Computed values

Y2Fe3Ga3Se12 (P63, No. 173) was studied in r²SCAN (remark: the magnetic order is undecided), where its largest atomic magnetic moment equals 3.54 μ_B, its saturation magnetic polarisation Js equals 0.11 T and its energy of the lowest non-ferromagnetic order relative to the ferromagnetic state equals -282 meV per magnetic atom.
ReMn2CuH6 (Fm-3m) was studied in r²SCAN+rVV10, where its volumetric mass density equals 7.57 g/cm3, its decomposition energy (negative if stable) equals 137 meV/atom and its cohesive energy equals 3.21 eV per atom.
Within r²SCAN+rVV10, LiFe2Cl6 (Fdd2, No. 43) is found to have a largest atomic magnetic moment of 3.80 μ_B, a saturation magnetic polarisation Js of 0.00 T and an energy of the lowest non-ferromagnetic order relative to the ferromagnetic state of -3.4 meV per magnetic atom.
KMn3O6 (Cm, No. 8) was studied in r²SCAN+U, where its theoretical electronic band gap equals 1.23 eV.
KTeF7 (Fmm2, No. 42) was studied in r²SCAN, where its atomic volume equals 19.8 Å³/atom.
Within r²SCAN+D4, BiAu3S3 (P-3m1, No. 164) is found to have an atomic volume of 26.8 Å³/atom.
Ni2Ru3Be4P (R-3m, No. 166) was studied in r²SCAN, where its atomic volume equals 10.3 Å³/atom.
Within HSE, Ag2PS3 (silver hexathiohypodiphosphate) (P-31m, No. 162) is found to have a theoretical electronic band gap of 2.17 eV.